Computed values

According to DFT (LDA), hexagonal TaPbSe2 (11-20) (P-6m2, hexagonal) (6.8-Å-thick slab) has a mean NN distance of 2.605 Å, a film thickness measured between the outermost atomic centers of 5.279 Å and a separation of the closest pair of atoms of 2.450 Å.